First-principles data

According to r2SCAN+rVV10, the ligand transfer F* + GaCl3 → Cl* + GaFCl2, which hands Cl to a top Hf atom (originally bonded to 5 F and 1 O) on amorphous HfO2 with 6.7 F per nm² (1.19 nm² cell) (remark: one patch of a glass that a learned potential made; the surface is metastable, as it has a lower form) has a bond length of the newly formed Cl–Hf bond in the product state of 2.35 Å.